DFT results

When Lu6TeS12 (R-3) is calculated with HSE06 hybrid DFT, the energy of formation is -1.67 eV/atom. When cubic NbFe2In (Fm-3m, No. 225) is calculated with MACE-MPA-0 (machine-learned potential), the energy of formation is 0.03 eV/atom.